According to r2SCAN+rVV10, RbCuThSe3 (rubidium copper thorium selenide) [Cmcm] has a volume of 28.4 Å³/atom.